[TASK] interstitial hydrogen near the interfaces of SiO₂ with the two polar faces of Al₀.₂₅Ga₀.₇₅N, 3.6 Å into the a-SiO₂ layer from interface 1 with the (0001) metal face of Al₀.₂₅Ga₀.₇₅N, bonds to 1 O when charged +1, to 1 Si when charged -1 (remark: one site in one model; shallow levels aren't counted; the defect moves or rebonds away from this site; its depth differs with its charge): preferred charge state in the p-type limit (Fermi level at the Al₀.₂₅Ga₀.₇₅N VBM) = 1 e, stable charge state for the Fermi level at the Al₀.₂₅Ga₀.₇₅N conduction band minimum = -1 e